Computed values

Q: What does DFT (r2SCAN) give for LaAu2GaGe (P4/nmm, no. 129)?
A: The bare Drude plasma energy is 4.98 eV, the minimum unscreened ħω_p over polarizations is 4.55 eV, the lowest plasmon excitation energy is 12.89 eV, the αs (opaque sample) is 42 %, the luminous transmittance of a 10 nm thick film is 26 % and the width of the energy range where the principal components of Re ε differ in sign is 0.00 eV.

Q: What does DFT (r2SCAN) give for ScPdIn2 (Cmcm)?
A: The bare Drude plasma energy is 3.76 eV, the minimum unscreened ħω_p over polarizations is 3.09 eV, the lowest plasmon excitation energy is 12.19 eV, the localised surface plasmon Q factor (−ε1/ε2) for 633 nm light is 0.05, the αs (opaque sample) is 43 % and the luminous transmittance of a 10 nm thick film is 27 %.

Task: estimate the DFT (r2SCAN) result for Mg14NiZn (Amm2, no. 38).
Answer: bare Drude plasma energy 5.37 eV, minimum unscreened ħω_p over polarizations 5.20 eV, lowest plasmon excitation energy 11.24 eV, localised surface plasmon Q factor (−ε1/ε2) for 633 nm light 1.8, αs (opaque sample) 16 % and luminous transmittance of a 10 nm thick film 18 %

Task: estimate the DFT (r2SCAN) result for SrMgGa (C2/m, no. 12).
Answer: bare Drude plasma energy 3.62 eV, minimum unscreened ħω_p over polarizations 2.62 eV, lowest plasmon excitation energy 10.79 eV, localised surface plasmon Q factor (−ε1/ε2) for 633 nm light 0.33, αs (opaque sample) 42 % and luminous transmittance of a 10 nm thick film 29 %

Task: estimate the DFT (r2SCAN) result for CaIrIn2Al2 (Pmma, no. 51).
Answer: bare Drude plasma energy 3.67 eV, minimum unscreened ħω_p over polarizations 2.97 eV, lowest plasmon excitation energy 13.82 eV, αs (opaque sample) 47 %, luminous transmittance of a 10 nm thick film 15 % and width of the energy range where the principal components of Re ε differ in sign 0.00 eV

Q: What does DFT (r2SCAN) give for Pa2ZnSi3 (P-6m2, no. 187)?
A: The bare Drude plasma energy is 2.75 eV, the minimum unscreened ħω_p over polarizations is 2.19 eV, the lowest plasmon excitation energy is 16.42 eV, the αs (opaque sample) is 45 %, the luminous transmittance of a 10 nm thick film is 25 % and the width of the energy range where the principal components of Re ε differ in sign is 0.00 eV.

Q: What does DFT (r2SCAN) give for Nb4InB2P (P-6m2)?
A: The bare Drude plasma energy is 2.12 eV, the minimum unscreened ħω_p over polarizations is 2.03 eV, the lowest plasmon excitation energy is 19.45 eV, the αs (opaque sample) is 48 %, the luminous transmittance of a 10 nm thick film is 22 % and the width of the energy range where the principal components of Re ε differ in sign is 0.00 eV.

Q: What does DFT (r2SCAN) give for ScZr6In (P4/mmm, no. 123)?
A: The bare Drude plasma energy is 2.77 eV, the minimum unscreened ħω_p over polarizations is 2.35 eV, the lowest plasmon excitation energy is 15.75 eV, the localised surface plasmon Q factor (−ε1/ε2) for 633 nm light is 0.32, the αs (opaque sample) is 38 % and the luminous transmittance of a 10 nm thick film is 24 %.

Q: What does DFT (r2SCAN) give for Y3Ni3Ge (C2/m, no. 12)?
A: The bare Drude plasma energy is 2.87 eV, the minimum unscreened ħω_p over polarizations is 1.89 eV, the lowest plasmon excitation energy is 14.23 eV, the localised surface plasmon Q factor (−ε1/ε2) for 633 nm light is 0.28, the αs (opaque sample) is 41 % and the luminous transmittance of a 10 nm thick film is 28 %.

Q: What does r²SCAN+rVV10 give for Ca4Ru (Ibam, no. 72)?
A: The bare Drude plasma energy is 3.67 eV, the minimum unscreened ħω_p over polarizations is 3.45 eV, the lowest plasmon excitation energy is 8.14 eV, the localised surface plasmon Q factor (−ε1/ε2) for 633 nm light is 0.57, the αs (opaque sample) is 40 % and the luminous transmittance of a 10 nm thick film is 46 %.

Task: estimate the DFT (r2SCAN) result for ScHfAl (P63/mmc).
Answer: bare Drude plasma energy 2.57 eV, lowest plasmon excitation energy 15.04 eV, αs (opaque sample) 47 %, luminous transmittance of a 10 nm thick film 32 % and average imaginary part of the interband relative permittivity (800–2500 nm) 32

Q: What does DFT (r2SCAN) give for TiTaFe2 (P4/mmm, no. 123)?
A: The bare Drude plasma energy is 5.02 eV, the lowest plasmon excitation energy is 16.94 eV, the αs (opaque sample) is 44 %, the luminous transmittance of a 10 nm thick film is 19 %, the width of the energy range where the principal components of Re ε differ in sign is 0.00 eV and the average imaginary part of the interband relative permittivity (800–2500 nm) is 22.

Q: What does DFT (r2SCAN) give for Au8GaGe2 (P2/m, no. 10)?
A: The bare Drude plasma energy is 6.07 eV, the minimum unscreened ħω_p over polarizations is 5.85 eV, the lowest plasmon excitation energy is 11.18 eV, the localised surface plasmon Q factor (−ε1/ε2) for 633 nm light is 1.1, the αs (opaque sample) is 26 % and the luminous transmittance of a 10 nm thick film is 25 %.

Q: What does DFT (r2SCAN) give for V2Rh3Ir3 (Amm2)?
A: The bare Drude plasma energy is 4.85 eV, the minimum unscreened ħω_p over polarizations is 4.71 eV, the αs (opaque sample) is 33 %, the luminous transmittance of a 10 nm thick film is 6 %, the width of the energy range where the principal components of Re ε differ in sign is 0.00 eV and the average imaginary part of the interband relative permittivity (800–2500 nm) is 47.

Task: estimate the DFT (r2SCAN) result for rock salt DyP.
Answer: bare Drude plasma energy 2.02 eV, lowest plasmon excitation energy 11.43 eV, αs (opaque sample) 63 %, luminous transmittance of a 10 nm thick film 42 % and average imaginary part of the interband relative permittivity (800–2500 nm) 7.8

Task: estimate the DFT (r2SCAN) result for NiPtIn4 (P4/mmm, no. 123).
Answer: bare Drude plasma energy 7.27 eV, minimum unscreened ħω_p over polarizations 7.03 eV, lowest plasmon excitation energy 12.63 eV, localised surface plasmon Q factor (−ε1/ε2) for 633 nm light 0.47, αs (opaque sample) 28 % and luminous transmittance of a 10 nm thick film 33 %

Task: estimate the DFT (r2SCAN) result for Sc2PtAl (P4/mmm, no. 123).
Answer: bare Drude plasma energy 4.29 eV, minimum unscreened ħω_p over polarizations 3.52 eV, lowest plasmon excitation energy 13.79 eV, localised surface plasmon Q factor (−ε1/ε2) for 633 nm light 0.13, αs (opaque sample) 43 % and luminous transmittance of a 10 nm thick film 27 %

Task: estimate the DFT (r2SCAN) result for Cu2Ga2Al (Pmmn, no. 59).
Answer: bare Drude plasma energy 6.40 eV, minimum unscreened ħω_p over polarizations 5.27 eV, lowest plasmon excitation energy 14.88 eV, localised surface plasmon Q factor (−ε1/ε2) for 633 nm light 0.23, αs (opaque sample) 30 % and luminous transmittance of a 10 nm thick film 11 %

Q: What does DFT (r2SCAN) give for La2RuRhP2O2 (P-4m2, no. 115)?
A: The bare Drude plasma energy is 2.78 eV, the minimum unscreened ħω_p over polarizations is 0.30 eV, the lowest plasmon excitation energy is 0.78 eV, the transparency window width above the plasmon energy is 0.00 eV, the αs (opaque sample) is 63 % and the luminous transmittance of a 10 nm thick film is 35 %.

Q: What does DFT (r2SCAN) give for Ti2AlSb3 (P-4m2)?
A: The bare Drude plasma energy is 3.42 eV, the minimum unscreened ħω_p over polarizations is 1.57 eV, the lowest plasmon excitation energy is 17.07 eV, the αs (opaque sample) is 49 %, the luminous transmittance of a 10 nm thick film is 20 % and the width of the energy range where the principal components of Re ε differ in sign is 0.00 eV.

Q: What does DFT (r2SCAN) give for MoPdPt4 (C2/m, no. 12)?
A: The bare Drude plasma energy is 4.52 eV, the minimum unscreened ħω_p over polarizations is 3.96 eV, the localised surface plasmon Q factor (−ε1/ε2) for 633 nm light is 0.17, the αs (opaque sample) is 29 %, the luminous transmittance of a 10 nm thick film is 9 % and the width of the energy range where the principal components of Re ε differ in sign is 0.00 eV.

Q: What does DFT (r2SCAN) give for Zr3Au2Ga4 (C2/m, no. 12)?
A: The bare Drude plasma energy is 3.35 eV, the minimum unscreened ħω_p over polarizations is 2.92 eV, the lowest plasmon excitation energy is 14.80 eV, the αs (opaque sample) is 47 %, the luminous transmittance of a 10 nm thick film is 25 % and the width of the energy range where the principal components of Re ε differ in sign is 0.00 eV.

Task: estimate the DFT (r2SCAN) result for Li4Pd3Si (R32, no. 155).
Answer: bare Drude plasma energy 3.25 eV, minimum unscreened ħω_p over polarizations 3.02 eV, localised surface plasmon Q factor (−ε1/ε2) for 633 nm light 0.27, αs (opaque sample) 40 %, luminous transmittance of a 10 nm thick film 34 % and width of the energy range where the principal components of Re ε differ in sign 0.00 eV

Task: estimate the DFT (r2SCAN) result for LuScIn (P63/mmc).
Answer: bare Drude plasma energy 3.03 eV, minimum unscreened ħω_p over polarizations 2.75 eV, lowest plasmon excitation energy 13.32 eV, localised surface plasmon Q factor (−ε1/ε2) for 633 nm light 0.19, αs (opaque sample) 46 % and luminous transmittance of a 10 nm thick film 31 %